At the LAK on r²SCAN geometries level, a Zn atom (bonded to 4 O; 3.26 Å from the defect) at an O vacancy (charge 0; the missing O was bonded to 2 In, 1 Ga and 1 Zn; nearest metals Ga at 1.5 Å, Zn at 1.8 Å, In at 2.0 Å, In at 2.5 Å and Zn at 3.3 Å) in amorphous InGaZnO4 (cooled at 3 K/ps) (remark: such values missed their lab check; a learned potential made the glass) shows a ⁶⁷Zn quadrupolar coupling constant C_Q of 14.5 MHz.